Computed values

wurtzite AlN with Sc on 25% of the cation sites ((0001) film at +3% biaxial strain, one quasi-random Al36Sc12N48 cell) was studied in r2SCAN+rVV10 (remark: this method missed its lab check), where its ε∞ (E ⊥ c) equals 4.86 and its ε_∞ parallel to c equals 5.12.